Calculated properties

a mean-field microkinetic model on optB88-vdW//rev-vdW-DF2 (worse than guessing on published processes) run on thermal ALD of Ni2Al3 on Al-terminated Ni2Al3(10-11) from Ni(dmap)2, then AlCl3, then H2, doses: 10 Pa for 2 s then 100 Pa for 10 s then 100 Pa for 10 s, with 5 s purges, dmap: 1-dimethylamino-2-propoxide (remark: this model missed its lab check; growth from the precursor alone may be false; the precursor already loosens a ligand as it lands; the model has no sink for the precursor's carbon, so any that stays limits growth; saturation is unsure, as dense layers rebuild the surface; no growth of Ni2Al3, with solid C favoured; that may be false, as this functional puts deposition too far uphill; not yet steady) finished: net per-cycle Al growth at 200 °C = 0.00 atoms/nm², net per-cycle Ni growth at 200 °C = 0.012 atoms/nm²
a mean-field microkinetic model on rev-vdW-DF2 (worse than guessing on published processes) run on thermal ALD of CuAl2 on Al/Cu-terminated θ-CuAl2(101) from Cu(P(CH3)3)(acac), then Al(CH3CH(CH2)CH3)3, doses: 10 Pa for 2 s then 100 Pa for 10 s, with 5 s purges, acac: acetylacetonate (remark: this model missed its lab check; growth from the precursor alone may be false; the precursor already loosens a ligand as it lands; the model has no sink for the precursor's carbon, so any that stays limits growth; saturation is unsure, as dense layers rebuild the surface; no growth of CuAl2, with solid C favoured; that may be false, as this functional puts deposition too far uphill; the co-reactant alone keeps depositing its own metal) finished: net per-cycle Al growth at 200 °C = 0.00 atoms/nm², net per-cycle Cu growth at 200 °C = 0.00 atoms/nm²